{"formula": "gaseous [ZnH2]2", "xc": "PBE0-D3(BJ)", "minimum Zn-H distance from the central atom to a ligand [angstrom]": 1.520, "longest zinc-hydrogen distance from centre to ligand [angstrom]": 1.740, "q(Zn) of the central atom, IAO [e]": 1.13, "QTAIM atomic charge q(Zn) at the central atom [e]": 0.77, "through-space distance between the two central atoms [angstrom]": 2.429}
{"formula": "gaseous [ZnH(vinyl)]2", "xc": "PBE0-D3(BJ)", "minimum Zn-H distance from the central atom to a ligand [angstrom]": 1.525, "longest zinc-hydrogen distance from centre to ligand [angstrom]": 1.966, "minimum Zn-C distance from the central atom to a ligand [angstrom]": 1.917, "longest zinc-carbon distance from centre to ligand [angstrom]": 2.485, "q(Zn) of the central atom, IAO [e]": 1.20, "QTAIM atomic charge q(Zn) at the central atom [e]": 0.84}